Crystal  Symmetry  Method  Remark  Computed Eg [eV]
Rb3AlP2  Ibam  DFT (r2SCAN)  -  0.87
Na2V2As2O  I4/mmm  hybrid DFT (HSE06)  -  0.00
BeScSiO4(OH)  P21/c  DD-r2SCANH  -  8.64
CoAuSe2Br4  Fdd2  hybrid DFT (HSE06)  -  1.30
CsLi3Te2  C2/m  DFT (r2SCAN)  -  3.07
Ra2LuNbO6  Fm-3m  DFT (r2SCAN)  -  3.45
KNbV2O8  R-3m  r2SCAN+rVV10  -  2.74
Co2Fe3Cl14  P1  r2SCAN+rVV10  -  0.30
CsInSn2Br6  Pmc21  r2SCAN+rVV10  -  1.52
TmAgTe2  I-42d  hybrid DFT (HSE06)  4f levels left out  2.49
Li4CaS3  P-43m  r2SCAN+rVV10  -  1.47
Pd2OCl2  I41/amd  hybrid DFT (HSE06)  -  2.50
LaCuMgSe3  Cmcm  HSEsol  -  1.68
KLaSiSe4  P21  hybrid DFT (HSE06)  -  2.99
Ba4PdH2F6  I4/mmm  hybrid DFT (HSE06)  -  1.84
Pb(OH)2  Pmn21  r2SCAN+rVV10  -  3.07